Simulation summary

formula	symmetry	theory	result
PtN2O2	R-3m	rev-vdW-DF2	C13 12.03 GPa; C33 28.54 GPa; C44 6.77 GPa; Poisson's ratio from the Hill-averaged bulk and shear moduli 0.252
Ge₃O₄	No. 14	vdW-DF3-opt1	V/N 13 A^3/atom